Calculated properties

bcc In(110) slab, film thickness 10.5 Å / GGA-PBEsol / γ_surf: 0.40 J m-2; vs measured: In (I4/mmm): mean surface energy 0.63 J/m² (generally measured just below melting point)
Sc2OSeTe(11-20) slab (R3m, No. 160), film thickness 5.5 Å / GGA-PBEsol / VBM depth below vacuum: 5.08 eV
InN(11-20) slab, film thickness 9.0 Å / LAK / VBM depth below vacuum: 5.58 eV
ZnCdS2 (P3m1, No. 156) / HSE06@PBE / calculated min. direct gap: 2.352 eV